DFT results

Compound	Space group	Method	Result
YTlK2O4	#10	HSE06	calculated Eg^dir 2.89 eV; bandgap calculated with spin–orbit coupling (SOC) 2.63 eV; calculated lowest direct energy gap with spin–orbit effects 2.86 eV
Ir3RuSr8O16	#82	HSE06	calculated Eg^dir 1.21 eV